{"formula": "Mg2RhAl3", "sg": "R-3m", "case": "at 10 GPa", "xc": "PET-OMat-S (machine-learned potential)", "volume [Å³/atom]": 15.5}